First-principles data

## amorphous In-Ga-Zn oxide (In:Ga:Zn = 3:1:2), O atom (bonded to 1 In, 2 Ga and 1 Zn; 2.69 Å from the defect) at interstitial H (charge -1; as H on metal; nearest metals Zn at 1.7 Å, In at 1.9 Å, In at 2.8 Å, Zn at 3.0 Å and Zn at 3.2 Å)
LAK on r2SCAN geometries results
remark: such values missed their lab check; a learned potential made the glass; usually not the lowest form at this charge; includes a lasting rearrangement of the glass
quadrupole coupling C_Q of ¹⁷O: -3.15 MHz

## glassy InGaZnO4, O atom (bonded to 1 In, 2 Ga and 1 Zn; 3.53 Å from the defect) at an O vacancy holding one H (charge -1; as H on metal; the missing O was bonded to 3 In and 1 Ga; nearest metals In at 1.6 Å, In at 1.8 Å, In at 2.2 Å, Zn at 3.5 Å and Ga at 3.6 Å)
HSE06 on r2SCAN geometries results
remark: such values missed their lab check; a learned potential made the glass; metals trap two of the electrons, and in HSE06 such forms are almost never as stable as charge +1
quadrupole coupling C_Q of ¹⁷O: -2.46 MHz